Calculated properties

NbCoSi [#216] (fixed MoCoSi cell) was studied in HSEsol, where its calculated Eg^dir equals 1.854 eV and its maximum local spin moment equals 0.000 μB.
Within HSE06, corundum-type Mg4Ta2O9 [#165] (P-3c1 ordered phase, 67% dissimilar pairs) is found to have a calculated Eg^dir of 5.585 eV.
Within r2SCAN0, Mg2HgZnS4 [#8] (fixed Cd2HgZnS4 cell) is found to have a calculated Eg^dir of 3.094 eV.
HfZr2TiO8 [#21] ((010) biaxial strain, ε = -1.5%) was studied in HSE06, where its calculated Eg^dir equals 4.758 eV.
Within DD-PBE0, ScIn3AlN5 [Imm2] is found to have a calculated Eg^dir of 1.601 eV.
BeZn4Se5 [I-4] was studied in PBEsol+D3(BJ), where its calculated Eg^dir equals 1.857 eV.
Within HSE06, Tl4O5Te [#87] is found to have a calculated Eg^dir of 2.042 eV.
RbAu3S2 [C2/m] was studied in PBEsol, where its calculated Eg^dir equals 1.317 eV.
Within PBEsol, LiSr2AgO4 [#123] is found to have a calculated Eg^dir of 0.776 eV.
Within PBE0, chalcopyrite ZnSnP2 [I-42d] (+2% biaxial strain in the (110) plane) is found to have a calculated Eg^dir of 1.991 eV. In the lab, unstrained ZnSnP2 (chalcopyrite, I-42d) shows a band gap of 1.45 eV.
Mg2PbZnTe4 [#6] (uniaxial [100] strain of +1.5%, laterally clamped) was studied in GW (G0W0@PBEsol), where its calculated Eg^dir equals 2.038 eV and its median of the optical transition energies equals 4.770 eV.
Within mTASK, Ag5S2Cl [#12] is found to have a calculated Eg^dir of 3.024 eV.
PbBeZnSe3 [#156] was studied in HSE06, where its calculated Eg^dir equals 1.537 eV.
CaSn2O5 [#15] was studied in HSE06, where its calculated Eg^dir equals 3.314 eV.
Mg2GaAl3O8 [#160] ((10-10) biaxial strain, ε = -2.4%) was studied in HSE06, where its calculated Eg^dir equals 5.793 eV, its strain energy equals 14.54 meV/atom and its mean in-plane normal stress in the tension-positive convention equals -10.16 GPa.
Within GW (G0W0@r2SCAN), Bi3NbO7 [C2221] (+2.4% biaxial strain in the (010) plane, other dimensions held) is found to have a calculated Eg^dir of 3.026 eV.
NaCaCoH6 [#216] (fixed NaSrCoH6 cell) was studied in B3PW91, where its calculated Eg^dir equals 4.524 eV.
Within rev-vdW-DF2, SiH4 [#217] is found to have a calculated Eg^dir of 6.733 eV.
Within r2SCAN, Cd4HgZnTe6 [P3m1] (+1% uniaxial strain along [0001]) is found to have a calculated Eg^dir of 0.642 eV.
Within PBEsol, Ca3SnHf2O9 [#123] (external pressure of 1.5 GPa) is found to have a calculated Eg^dir of 3.548 eV.
SbIn3O6 [P21/m] was studied in HSEsol, where its calculated Eg^dir equals 1.954 eV.
Cd5MgSe4Te2 [#156] was studied in HSE06, where its calculated Eg^dir equals 1.065 eV.
In2C3N6 [#12] was studied in HSE06, where its calculated Eg^dir equals 2.619 eV.
Within r2SCAN+D3(BJ), C2N2S2Se [#62] ((001) biaxial strain, ε = +1.2%) is found to have a calculated Eg^dir of 2.554 eV.
Within TASK, Ga5Al3Se5S3 [#156] (+0.75% uniaxial deformation along [1-100]) is found to have a calculated Eg^dir of 2.566 eV.
FeInO4 [#109] was studied in HSE06 (remark: doubtful: this method may have relaxed the cell to another structure than the given one), where its calculated Eg^dir equals 2.122 eV and its maximum local spin moment equals 3.118 μB.
hexagonal-diamond Ge was studied in HSE12s, where its calculated Eg^dir equals 0.458 eV.
SrPbMgH6 [#156] (applied [0001]–[1-100] shear of +3.6%) was studied in mBJ, where its calculated Eg^dir equals 3.248 eV.
ScGa3N4 [P-43m] (on the lattice of ScAl3N4) was studied in r2SCAN, where its calculated Eg^dir equals 3.345 eV.
Within vdW-DF-cx, Na2PdCl6 [#148] is found to have a calculated Eg^dir of 1.362 eV.
YScIn2N4 [#119] was studied in HSE06, where its calculated Eg^dir equals 2.430 eV and its median of the optical transition energies equals 6.562 eV.
Within B3LYP, Cu2CdGeTe4 [I-42m] (+2.4% biaxial strain in the (001) plane) is found to have a calculated Eg^dir of 0.818 eV.